Relaxed structures from a DFT study of Y on Zr's site next to interstitial H in HfZrO4 (Pc)

They can include metastable forms and reference structures, such as a clean host or a free molecule. Learned potentials proposed many of the starting structures, and made any amorphous part.

A periodic cell (HHf24O96YZr23), relaxed in HSE06:
145
Lattice="-5.2703 -10.0914 5.0721 -5.2277 5.0457 -10.1443 5.2845 -5.0457 -10.1443" pbc="T T T"
Zr -0.103 -1.195 -17.725
O -1.317 -4.806 -16.478
O -1.37 0.183 -16.47
O -0.663 -2.168 -15.911
Hf -2.352 -6.069 -15.171
Hf 0.248 -3.853 -15.215
Hf -2.417 -1.177 -15.21
O -3.798 -0.187 -13.951
O -3.787 -5.206 -13.93
O -1.16 -4.834 -13.943
O -1.171 0.184 -13.947
O -4.552 -7.939 -13.359
O -1.901 -7.189 -13.386
O -4.526 -2.867 -13.407
O 0.734 -2.867 -13.399
O -1.9 -2.164 -13.393
Zr -5.383 -6.236 -12.664
Zr -0.12 -6.235 -12.66
Zr 2.5 -3.861 -12.673
Zr -0.122 -1.174 -12.674
Zr -2.757 1.179 -12.675
Zr -2.76 -8.89 -12.648
Zr -2.758 -3.836 -12.644
O -4.005 -10.273 -11.393
O -1.382 -9.898 -11.392
O -4.011 -5.232 -11.394
O 1.244 -5.229 -11.396
O -1.379 -4.855 -11.399
O 3.854 -4.87 -11.389
O -4.001 -0.193 -11.403
O -1.372 0.185 -11.403
O -5.959 -7.25 -10.874
O -0.687 -7.228 -10.855
O -3.314 -2.856 -10.853
O 1.953 -2.861 -10.85
O -5.941 -2.194 -10.882
O -0.686 -2.185 -10.862
O -3.315 2.183 -10.861
O -3.319 -7.9 -10.841
Hf -5.054 1.183 -10.151
Hf -2.427 -11.257 -10.134
Hf -5.062 -8.919 -10.138
Hf 0.198 -8.922 -10.144
Hf -2.423 -6.213 -10.132
Hf 2.815 -6.237 -10.135
Hf -5.053 -3.876 -10.139
Hf 0.204 -3.867 -10.136
Hf -2.422 -1.166 -10.14
O -3.815 -10.267 -8.875
O -1.187 -9.9 -8.878
O -3.784 -5.219 -8.87
O 1.447 -5.225 -8.87
O -6.383 -4.941 -8.924
O -1.171 -4.863 -8.874
O 4.062 -4.884 -8.858
O -3.81 -0.181 -8.876
O -1.178 0.182 -8.875
O -6.435 0.252 -8.885
O -7.118 -2.053 -8.372
O -1.936 -12.242 -8.313
O -4.539 -7.917 -8.33
O 0.723 -7.913 -8.331
O -7.181 -7.221 -8.322
O -1.907 -7.219 -8.324
O 3.34 -7.206 -8.308
O -4.544 -2.879 -8.324
O 0.717 -2.872 -8.327
O -1.911 -2.173 -8.337
O -4.527 2.182 -8.329
Y -8 -3.895 -7.711
Zr -0.138 -11.273 -7.624
Zr -2.764 -8.911 -7.601
Zr 2.493 -8.906 -7.622
Zr -5.384 -6.241 -7.588
Zr -0.137 -6.227 -7.6
Zr -2.761 -3.86 -7.602
Zr 2.481 -3.866 -7.591
Zr -5.4 -1.17 -7.62
Zr -0.136 -1.184 -7.603
Zr -2.763 1.178 -7.604
O -4.01 -10.281 -6.337
O 1.283 -10.324 -6.322
O -1.373 -9.909 -6.331
O -9.317 -5.231 -6.296
O -4.001 -5.239 -6.333
O 1.233 -5.239 -6.325
O -6.612 -4.87 -6.265
O -1.388 -4.86 -6.33
O -4.002 -0.181 -6.325
O -1.391 0.184 -6.332
O -0.641 -12.296 -5.788
O -3.329 -7.909 -5.793
O 1.934 -7.924 -5.783
O -5.961 -7.251 -5.786
O -0.698 -7.238 -5.785
O -3.339 -2.854 -5.79
O 1.912 -2.868 -5.789
O -5.996 -2.181 -5.776
O -0.71 -2.187 -5.79
O -3.329 2.197 -5.795
O -8.514 -2.892 -5.587
H -7.767 -3.458 -5.345
Hf -2.423 -11.268 -5.071
Hf -5.059 -8.923 -5.067
Hf 0.194 -8.921 -5.068
Hf -7.698 -6.237 -5.06
Hf -2.437 -6.225 -5.071
Hf -5.046 -3.878 -5.07
Hf 0.178 -3.872 -5.06
Hf -2.445 -1.169 -5.064
Hf 0.113 -14.02 -5.025
O -3.809 -10.275 -3.822
O -1.184 -9.92 -3.808
O -9.077 -5.219 -3.79
O -3.828 -5.225 -3.812
O -1.205 -4.868 -3.808
O -6.465 -4.831 -3.783
O -3.835 -0.181 -3.798
O -1.229 0.203 -3.796
O -1.923 -12.28 -3.274
O -4.552 -7.914 -3.258
O -7.179 -7.217 -3.263
O -1.926 -7.219 -3.263
O -4.55 -2.868 -3.255
O -1.927 -2.173 -3.26
O 0.681 -2.905 -3.23
Zr -2.779 -8.911 -2.532
Zr -5.418 -6.223 -2.53
Zr -0.155 -6.225 -2.533
Zr -2.781 -3.865 -2.533
Zr -0.153 -1.177 -2.536
O -4.034 -10.268 -1.298
O -1.413 -9.913 -1.271
O -4.042 -5.227 -1.27
O -1.401 -4.858 -1.268
O -3.339 -7.917 -0.697
O -5.989 -7.23 -0.734
O -3.352 -2.863 -0.719
O -0.73 -2.188 -0.703
Hf -2.462 -11.28 -0.008
Hf -5.099 -8.925 -0.01
Hf -2.443 -6.215 0.001
O -3.934 -10.376 1.193
O -3.845 -5.208 1.256
O -4.625 -7.88 1.761

A periodic cell (HHf24O96YZr23, charge -2), relaxed in HSE06:
145
Lattice="-5.2703 -10.0914 5.0721 -5.2277 5.0457 -10.1443 5.2845 -5.0457 -10.1443" pbc="T T T"
Zr -0.106 -1.192 -17.723
O -1.371 0.188 -16.469
O -1.267 -4.684 -16.428
O -0.634 -2.126 -15.868
Hf -2.399 -6.198 -15.272
Hf 0.237 -3.868 -15.202
Hf -2.406 -1.188 -15.209
O -3.783 -0.157 -13.975
O -3.798 -5.232 -13.948
O -1.173 -4.858 -13.934
O -1.162 0.181 -13.941
O -4.487 -2.838 -13.469
O -1.901 -7.202 -13.373
O 0.736 -2.874 -13.372
O -1.909 -2.174 -13.377
O -4.579 -7.949 -13.3
Zr -2.761 -8.885 -12.676
Zr -0.151 -6.226 -12.672
Zr -2.791 -3.874 -12.652
Zr 2.507 -3.865 -12.665
Zr -0.134 -1.187 -12.675
Zr -2.756 1.179 -12.662
Zr -5.38 -6.209 -12.624
O -4.003 -10.273 -11.389
O -1.391 -9.895 -11.393
O -4.051 -5.189 -11.375
O 1.243 -5.228 -11.402
O -1.398 -4.85 -11.393
O 3.873 -4.865 -11.393
O -4.023 -0.186 -11.424
O -1.387 0.17 -11.399
O -5.963 -2.218 -11.147
O -5.968 -7.249 -10.857
O -0.694 -2.193 -10.856
O -3.32 -7.89 -10.843
O -0.692 -7.219 -10.846
O 1.944 -2.861 -10.847
O -3.359 -2.841 -10.816
O -3.324 2.175 -10.839
Hf 0.201 -8.913 -10.158
Hf -2.434 -11.261 -10.146
Hf -5.061 -8.918 -10.146
Hf -2.458 -6.19 -10.128
Hf 2.841 -6.233 -10.133
Hf 0.205 -3.87 -10.141
Hf -2.439 -1.177 -10.134
Hf -5.053 1.169 -10.139
Hf -5.172 -3.717 -10.004
O -3.81 -10.278 -8.873
O -1.181 -9.899 -8.879
O -3.777 -5.192 -8.853
O 1.458 -5.227 -8.878
O -6.359 -5.013 -8.883
O -1.159 -4.866 -8.879
O 4.069 -4.886 -8.855
O -6.757 -2.454 -8.886
O -3.824 -0.178 -8.897
O -6.487 0.159 -8.884
O -1.179 0.182 -8.874
O -1.927 -12.252 -8.326
O -4.533 -7.928 -8.346
O 0.728 -7.931 -8.349
O -7.179 -7.25 -8.307
O -1.912 -7.213 -8.326
O 3.347 -7.238 -8.314
O 0.722 -2.871 -8.33
O -1.885 -2.166 -8.332
O -4.558 2.158 -8.316
O -4.462 -2.848 -8.211
Zr -0.147 -11.264 -7.618
Zr -2.768 -8.911 -7.609
Zr 2.487 -8.948 -7.613
Zr -5.369 -6.25 -7.58
Zr -0.12 -6.233 -7.618
Zr -2.736 -3.854 -7.592
Zr 2.498 -3.859 -7.6
Zr -0.127 -1.171 -7.602
Zr -2.784 1.154 -7.608
Y -7.961 -3.751 -7.542
Zr -5.543 -1.203 -7.546
H -7.542 -1.441 -7.118
O -4.026 -10.287 -6.334
O 1.199 -10.231 -6.33
O -1.411 -9.9 -6.324
O -9.291 -5.26 -6.28
O -3.977 -5.25 -6.331
O 1.242 -5.228 -6.341
O -6.555 -4.904 -6.267
O -1.352 -4.858 -6.345
O -4.006 -0.217 -6.337
O -1.392 0.191 -6.332
O -0.701 -12.287 -5.807
O -3.347 -7.901 -5.821
O 1.928 -7.891 -5.813
O -5.979 -7.277 -5.787
O -0.701 -7.232 -5.822
O 1.919 -2.848 -5.799
O -0.699 -2.172 -5.793
O -3.332 2.185 -5.796
O -3.284 -2.902 -5.718
O -5.909 -2.187 -5.72
O -8.611 -2.892 -5.535
Hf -2.428 -11.271 -5.066
Hf -5.069 -8.93 -5.072
Hf 0.183 -8.905 -5.065
Hf -7.696 -6.213 -5.06
Hf -2.437 -6.215 -5.107
Hf -5.045 -3.913 -5.052
Hf 0.198 -3.853 -5.085
Hf -2.448 -1.169 -5.07
Hf 0.186 -13.967 -5.023
O -3.81 -10.27 -3.81
O -1.183 -9.909 -3.792
O -9.083 -5.247 -3.767
O -3.82 -5.234 -3.814
O -6.45 -4.871 -3.772
O -1.212 -4.835 -3.84
O -3.826 -0.178 -3.801
O -1.21 0.212 -3.798
O -1.925 -7.226 -3.358
O -1.927 -12.268 -3.272
O -4.558 -7.915 -3.291
O -7.194 -7.234 -3.253
O -4.559 -2.874 -3.234
O 0.689 -2.877 -3.249
O -1.923 -2.143 -3.243
Zr -0.145 -6.2 -2.617
Zr -2.788 -3.838 -2.554
Zr -2.766 -8.893 -2.539
Zr -5.419 -6.248 -2.52
Zr -0.128 -1.154 -2.529
O -4.044 -10.257 -1.276
O -4.048 -5.203 -1.296
O -1.4 -4.839 -1.29
O -1.462 -9.907 -1.236
O -3.398 -7.857 -0.81
O -5.996 -7.228 -0.723
O -3.343 -2.857 -0.719
O -0.718 -2.192 -0.7
Hf -2.42 -6.221 -0.088
Hf -2.464 -11.257 0.039
Hf -5.075 -8.918 0.005
O -3.89 -10.3 1.242
O -3.823 -5.254 1.229
O -4.569 -7.834 1.745

A periodic cell (HHf24O96YZr23), relaxed in DD-r2SCAN (20.5% exact exchange):
145
Lattice="-5.2573 -10.0683 5.0593 -5.2122 5.0342 -10.1186 5.2723 -5.0342 -10.1186" pbc="T T T"
Zr -0.099 -1.191 -17.684
O -1.305 -4.793 -16.438
O -1.357 0.185 -16.431
O -0.656 -2.16 -15.86
Hf 0.248 -3.846 -15.178
Hf -2.41 -1.173 -15.174
Hf -2.345 -6.055 -15.136
O -3.785 -5.203 -13.9
O -1.165 -4.816 -13.912
O -3.794 -0.195 -13.921
O -1.175 0.19 -13.918
O -4.521 -2.873 -13.364
O 0.725 -2.873 -13.355
O -1.902 -2.149 -13.351
O -4.546 -7.933 -13.318
O -1.903 -7.163 -13.344
Zr -2.751 -8.872 -12.618
Zr -5.366 -6.22 -12.636
Zr -0.118 -6.22 -12.631
Zr 2.496 -3.854 -12.643
Zr -2.748 -3.83 -12.615
Zr -0.12 -1.171 -12.645
Zr -2.747 1.174 -12.646
O -3.985 -10.254 -11.366
O -1.369 -9.874 -11.366
O -3.99 -5.225 -11.367
O 1.25 -5.222 -11.369
O 3.853 -4.856 -11.363
O -1.366 -4.841 -11.372
O -3.981 -0.197 -11.376
O -1.359 0.187 -11.376
O -3.306 -7.887 -10.802
O -5.94 -7.231 -10.837
O -0.681 -7.209 -10.817
O -3.3 -2.855 -10.814
O 1.953 -2.86 -10.812
O -5.921 -2.185 -10.842
O -0.679 -2.177 -10.823
O -3.301 2.173 -10.822
Hf -2.42 -11.23 -10.111
Hf -5.049 -8.901 -10.115
Hf 0.198 -8.905 -10.121
Hf -2.416 -6.198 -10.109
Hf 2.808 -6.221 -10.111
Hf -5.039 -3.871 -10.117
Hf 0.204 -3.861 -10.113
Hf -2.415 -1.162 -10.117
Hf -5.039 1.177 -10.128
O -3.813 -10.252 -8.858
O -1.192 -9.871 -8.861
O -3.78 -5.216 -8.852
O 1.436 -5.222 -8.852
O -6.37 -4.925 -8.908
O -1.174 -4.846 -8.857
O -3.807 -0.188 -8.859
O -1.182 0.189 -8.858
O -6.424 0.257 -8.868
O 4.044 -4.866 -8.842
O -1.939 -12.203 -8.284
O -4.534 -7.912 -8.301
O 0.713 -7.908 -8.301
O -7.169 -7.195 -8.292
O -1.91 -7.192 -8.294
O 3.324 -7.18 -8.278
O -4.542 -2.884 -8.294
O 0.707 -2.878 -8.297
O -1.914 -2.157 -8.308
O -7.111 -2.035 -8.339
O -4.522 2.165 -8.3
Y -7.977 -3.885 -7.692
Zr -0.137 -11.246 -7.607
Zr -2.756 -8.893 -7.585
Zr 2.488 -8.888 -7.605
Zr -5.369 -6.225 -7.572
Zr -0.135 -6.212 -7.583
Zr -2.752 -3.854 -7.586
Zr 2.476 -3.859 -7.574
Zr -5.383 -1.166 -7.603
Zr -0.134 -1.18 -7.586
Zr -2.753 1.174 -7.588
O -3.991 -10.262 -6.322
O 1.287 -10.304 -6.309
O -1.362 -9.883 -6.317
O -9.283 -5.223 -6.281
O -3.981 -5.232 -6.319
O 1.238 -5.232 -6.311
O -6.585 -4.859 -6.255
O -1.376 -4.846 -6.316
O -3.985 -0.185 -6.311
O -1.379 0.185 -6.318
O -0.636 -12.264 -5.762
O -3.316 -7.896 -5.767
O 1.932 -7.912 -5.757
O -5.942 -7.231 -5.759
O -0.693 -7.218 -5.759
O -3.327 -2.851 -5.765
O 1.911 -2.867 -5.762
O -5.979 -2.175 -5.751
O -0.705 -2.18 -5.765
O -3.316 2.186 -5.768
O -8.492 -2.888 -5.564
H -7.746 -3.448 -5.322
Hf -2.418 -11.241 -5.061
Hf -5.047 -8.906 -5.056
Hf 0.191 -8.903 -5.057
Hf -7.679 -6.222 -5.051
Hf -2.431 -6.209 -5.06
Hf -5.032 -3.873 -5.06
Hf -2.438 -1.165 -5.054
Hf 0.112 -13.991 -5.016
Hf 0.177 -3.867 -5.05
O -3.808 -10.261 -3.817
O -1.19 -9.889 -3.804
O -9.061 -5.215 -3.785
O -3.827 -5.223 -3.807
O -1.211 -4.85 -3.804
O -6.458 -4.812 -3.781
O -3.833 -0.19 -3.794
O -1.234 0.207 -3.793
O -1.927 -12.241 -3.257
O -4.548 -7.909 -3.24
O -7.169 -7.19 -3.247
O -1.93 -7.192 -3.245
O -4.547 -2.874 -3.239
O 0.67 -2.909 -3.213
O -1.931 -2.158 -3.243
Zr -2.771 -8.893 -2.528
Zr -5.404 -6.208 -2.527
Zr -0.154 -6.21 -2.529
Zr -2.773 -3.859 -2.529
Zr -0.152 -1.174 -2.531
O -4.015 -10.251 -1.295
O -1.401 -9.887 -1.271
O -4.024 -5.22 -1.268
O -1.39 -4.843 -1.267
O -3.327 -7.905 -0.682
O -5.971 -7.211 -0.721
O -3.34 -2.862 -0.706
O -0.725 -2.179 -0.689
Hf -2.457 -11.252 -0.01
Hf -5.086 -8.908 -0.011
Hf -2.438 -6.199 -0.001
O -3.93 -10.359 1.187
O -3.844 -5.204 1.247
O -4.625 -7.875 1.767

A periodic cell (HHf24O96YZr23, charge -2), relaxed in DD-r2SCAN (20.5% exact exchange):
145
Lattice="-5.2573 -10.0683 5.0593 -5.2122 5.0342 -10.1186 5.2723 -5.0342 -10.1186" pbc="T T T"
Zr -0.101 -1.19 -17.68
O -1.256 -4.675 -16.391
O -1.356 0.188 -16.428
O -0.626 -2.12 -15.814
Hf -2.391 -6.185 -15.231
Hf 0.238 -3.862 -15.162
Hf -2.397 -1.184 -15.171
O -3.794 -5.23 -13.915
O -1.176 -4.84 -13.902
O -3.776 -0.163 -13.943
O -1.164 0.187 -13.909
O -4.478 -2.843 -13.429
O -4.574 -7.945 -13.255
O -1.901 -7.174 -13.325
O 0.729 -2.881 -13.327
O -1.909 -2.159 -13.333
Zr -2.75 -8.868 -12.647
Zr -5.362 -6.196 -12.593
Zr -0.146 -6.211 -12.641
Zr -2.78 -3.868 -12.621
Zr 2.505 -3.859 -12.633
Zr -0.13 -1.184 -12.644
Zr -2.743 1.173 -12.63
O -3.982 -10.255 -11.361
O -1.376 -9.87 -11.366
O 1.251 -5.221 -11.372
O 3.874 -4.851 -11.364
O -1.383 -4.836 -11.364
O -4.001 -0.193 -11.394
O -1.372 0.171 -11.371
O -4.03 -5.183 -11.346
O -5.943 -2.215 -11.119
O -3.305 -7.878 -10.804
O -5.947 -7.231 -10.817
O -0.683 -7.198 -10.804
O 1.945 -2.86 -10.807
O -3.346 -2.841 -10.772
O -0.687 -2.185 -10.815
O -3.31 2.162 -10.797
Hf -2.425 -11.235 -10.121
Hf -5.045 -8.901 -10.122
Hf 0.202 -8.896 -10.134
Hf -2.45 -6.175 -10.104
Hf 2.835 -6.217 -10.109
Hf 0.206 -3.864 -10.116
Hf -2.432 -1.174 -10.109
Hf -5.038 1.162 -10.114
Hf -5.16 -3.712 -9.979
O -3.805 -10.264 -8.854
O -1.183 -9.871 -8.86
O 1.449 -5.224 -8.858
O -6.346 -4.998 -8.861
O -1.161 -4.849 -8.86
O -6.735 -2.445 -8.868
O -3.824 -0.193 -8.873
O -6.474 0.161 -8.865
O -1.183 0.187 -8.855
O -3.772 -5.189 -8.834
O 4.053 -4.869 -8.836
O -1.928 -12.214 -8.294
O -4.527 -7.922 -8.316
O 0.719 -7.925 -8.318
O -7.165 -7.225 -8.274
O -1.913 -7.187 -8.294
O 3.333 -7.212 -8.283
O 0.714 -2.876 -8.298
O -1.886 -2.151 -8.3
O -4.552 2.138 -8.284
O -4.456 -2.857 -8.173
Zr -0.143 -11.237 -7.6
Zr -2.759 -8.893 -7.592
Zr 2.483 -8.928 -7.594
Zr -5.351 -6.235 -7.562
Zr -0.117 -6.219 -7.599
Zr 2.494 -3.853 -7.581
Zr -2.724 -3.849 -7.573
Zr -0.123 -1.168 -7.584
Zr -2.774 1.148 -7.59
Y -7.934 -3.743 -7.523
Zr -5.519 -1.2 -7.528
H -7.522 -1.453 -7.09
O -4.005 -10.269 -6.318
O 1.203 -10.212 -6.312
O -1.399 -9.875 -6.308
O -9.256 -5.252 -6.265
O -3.957 -5.241 -6.315
O 1.249 -5.221 -6.325
O -6.528 -4.89 -6.251
O -1.338 -4.845 -6.329
O -3.986 -0.222 -6.32
O -1.378 0.193 -6.316
O -0.693 -12.257 -5.779
O -3.335 -7.887 -5.796
O 1.928 -7.877 -5.787
O -5.959 -7.257 -5.758
O -0.695 -7.214 -5.795
O 1.92 -2.847 -5.771
O -0.692 -2.164 -5.765
O -3.318 2.174 -5.768
O -3.268 -2.902 -5.686
O -5.884 -2.174 -5.687
O -8.578 -2.897 -5.499
Hf -2.42 -11.244 -5.053
Hf -5.054 -8.913 -5.06
Hf 0.183 -8.889 -5.053
Hf -2.43 -6.2 -5.096
Hf 0.199 -3.848 -5.073
Hf -2.439 -1.166 -5.056
Hf 0.186 -13.94 -5.011
Hf -7.675 -6.198 -5.048
Hf -5.03 -3.904 -5.04
O -3.806 -10.255 -3.803
O -1.186 -9.88 -3.784
O -9.067 -5.247 -3.761
O -3.817 -5.232 -3.807
O -6.44 -4.854 -3.767
O -1.216 -4.817 -3.834
O -3.822 -0.186 -3.794
O -1.212 0.217 -3.792
O -1.928 -12.23 -3.254
O -4.552 -7.91 -3.273
O -1.926 -7.2 -3.343
O -7.182 -7.208 -3.234
O -4.554 -2.881 -3.213
O 0.681 -2.882 -3.231
O -1.924 -2.128 -3.222
Zr -0.143 -6.186 -2.613
Zr -2.755 -8.874 -2.532
Zr -5.401 -6.233 -2.515
Zr -2.778 -3.832 -2.549
Zr -0.124 -1.151 -2.523
O -4.023 -10.24 -1.272
O -4.028 -5.196 -1.292
O -1.386 -4.826 -1.288
O -1.448 -9.881 -1.229
O -3.388 -7.842 -0.799
O -5.976 -7.208 -0.709
O -3.328 -2.856 -0.703
O -0.711 -2.184 -0.684
Hf -2.412 -6.205 -0.091
Hf -2.457 -11.231 0.04
Hf -5.06 -8.9 0.005
O -3.884 -10.282 1.236
O -3.818 -5.254 1.224
O -4.565 -7.83 1.753
